Computed values

We ran DFT-r2SCAN on Ba3 Cl2 O5 W1 (space group Cmcm) and found that its stiffness coefficient c11 is 95.4 GPa, its stiffness coefficient c12 is 33.2 GPa, its stiffness coefficient c13 is 20.3 GPa, its stiffness coefficient c22 is 57.9 GPa, its stiffness coefficient c23 is 34.3 GPa and its stiffness coefficient c33 is 103 GPa.

We ran DFT-r2SCAN on Y5Ga2 (space group C2/c) and found that its stiffness coefficient c46 is 6.0 GPa.